Calculated properties

When ordered Cd₀.₅Zn₀.₅S (P6̄m2) (relaxed from orthorhombic Amm2) is calculated with LDA, the E − E(P6̄m2) is -0.03 meV/atom.
When B11 TiCu is calculated with r²SCAN (remark: doubtful: it includes the strain energy of another functional's geometry), the E − E(P6̄m2) is -299.3 meV/atom.
When γ-titanium aluminide is calculated with WC (remark: doubtful: it includes the strain energy of another functional's geometry), the E − E(P6̄m2) is -160.0 meV/atom.
When ordered In₀.₅Al₀.₅N (P3m1) is calculated with MACE-MPA-0 (machine-learned potential), the E − E(P6̄m2) is -282.1 meV/atom.
We ran PET-OMAD-S (machine-learned potential) on TiRh (R3̄m) and found that its E − E(P6̄m2) is -38.64 meV/atom.
When γ-indium monoselenide is calculated with r2SCAN+rVV10 (remark: doubtful: it includes the strain energy of another functional's geometry), the E − E(P6̄m2) is -0.34 meV/atom.
When gallium selenide (Fm3̄m) is calculated with rVV10 (remark: doubtful: it includes the strain energy of another functional's geometry), the E − E(P6̄m2) is 188.8 meV/atom.
When TiTa (Cmmm) is calculated with PET-OMAD-S (machine-learned potential), the E − E(P6̄m2) is -65.54 meV/atom.
We ran WC on Ag3In (Cmmm) (remark: doubtful: it includes the strain energy of another functional's geometry) and found that its E − E(P6̄m2) is 42.08 meV/atom.
When SrCaO2 (Pnma) is calculated with LDA (VWN) (remark: doubtful: it includes the strain energy of another functional's geometry), the E − E(P6̄m2) is -17.21 meV/atom.
We ran SevenNet-l3i5 (machine-learned potential) on L11 NiCu and found that its E − E(P6̄m2) is -1.37 meV/atom.
When InGaN2 (I-42d) is calculated with r²SCAN (remark: doubtful: it includes the strain energy of another functional's geometry), the E − E(P6̄m2) is -297.8 meV/atom.